Calculated properties

HSE06 at r2SCAN's lattice gives O on As's site next to a vacancy of Ga in zinc-blende GaAs (F-43m) (charge -2, C3v symmetry) (remark: the cell may be too small) an O–Ga separation averaged over 3 neighbours of the defect's oxygen atom (64-site supercell, single-k-point sampling) of 2.010 Å.